DFT results

| Formula | Space group | Method | Result |
|---|---|---|---|
| AlTiO3 | R32 | DFT-r2SCAN | net moment 0.20 μB/atom |
| Ta2FeNiGe2 | P21/m, monoclinic | DFT-r2SCAN | calculated band gap 0.00 eV |